With r2SCAN meta-GGA, we obtain for the (221) surface of GdFeNi4 (Cmmm) a surface energy σ of 2.08 J/m2.
With r2SCAN meta-GGA, we obtain for the tetragonal CaGaP(001) surface (P4/nmm, #129) a surface energy σ of 0.47 J/m2.
With r2SCAN meta-GGA, we obtain for the (011) surface of AgPS (Pnma) a surface energy σ of 0.39 J/m2.
Calculations on the (111) surface of TaBe (Cmcm) with DFT (PBEsol) yield a surface energy σ of 2.97 J/m2.
With r2SCAN meta-GGA, we obtain for the trigonal RhCu$_{2}$(0001) surface (P-3m1, #164) a surface energy σ of 1.85 J/m2.
With r2SCAN meta-GGA, we obtain for the trigonal IrGe$_{4}$(11-20) surface (P3$_{1}$21, #152) a surface energy σ of 1.07 J/m2.
With r2SCAN meta-GGA, we obtain for the tetragonal In$_{2}$MoO$_{6}$(101) surface (P4$_{2}$/mnm, #136) a surface energy σ of 0.88 J/m2.
With r2SCAN meta-GGA, we obtain for the rock-salt ZnS(311) surface (remark: perhaps lowered by a distortion) a surface energy σ of 0.67 J/m2.
Calculations on the (02-21) surface of Ca4CoO6 (R-3c) with r2SCAN+rVV10 yield a surface energy σ of 1.44 J/m2.
With r2SCAN+rVV10, we obtain for the rhombohedral Bi$_{4}$Te$_{3}$Se$_{3}$(0001) surface (R3m, #160) a surface energy σ of 0.16 J/m2.
With DFT (PBEsol), we obtain for the tetragonal Tc$_{5}$Si$_{3}$(001) surface (I4/mcm, #140) a surface energy σ of 2.41 J/m2.
With r2SCAN+rVV10, we obtain for the rhombohedral ScTiN$_{2}$(10-14) surface (R-3m, #166) a surface energy σ of 1.68 J/m2.
With r2SCAN+rVV10, we obtain for the tetragonal LiGaS$_{2}$(211) surface (I-42d, #122) a surface energy σ of 0.81 J/m2.
With r2SCAN meta-GGA, we obtain for the monoclinic Sr$_{2}$InRuO$_{6}$(31-1) surface (C2/m, #12) a surface energy σ of 1.25 J/m2.
Calculations on the (011) surface of Ti3AlN (Cmcm) with DFT-LDA yield a surface energy σ of 2.32 J/m2.
With r2SCAN meta-GGA, we obtain for the orthorhombic KTaO$_{3}$(031) surface (Pnma, #62) (remark: perhaps lowered by a distortion) a surface energy σ of 0.23 J/m2.